Compound & Symmetry & System & Functional & Result \\
\hline
Mg5Zn3O8 & R3m & -1.5% biaxial strain in the (0001) plane & DFT (PBEsol) & volume 9.3 Å³ per atom \\
SSeZr & P3m1 & in the unit cell of SnSSe & rev-vdW-DF2 & shear modulus (Hill average) 22.74 GPa; Young's modulus (Hill average) 54.51 GPa; elastic constant C11 104.3 GPa; elastic constant C12 17.53 GPa; elastic constant C13 7.83 GPa \\
C2SiW & R3m & +2.25% [0001] uniaxial strain & DFT-LDA & density of states within about 0.2 eV of the Fermi level 0.401 states/eV per atom; mean Fermi velocity 3.404 10⁵ m/s \\
Ag6I2STe & C2 & -2.25% [001] uniaxial strain & PBE0@PBE & calculated smallest direct gap 2.066 eV \\